DFT results

## quartz (silica) (P3221, no. 154), nearest-neighbor Al(Si)–S(O) pair, q = 0, point group C1
HSE06 at r2SCAN's lattice results
average Al–O bond length over 3 bonds to the defect Al: 1.700 angstrom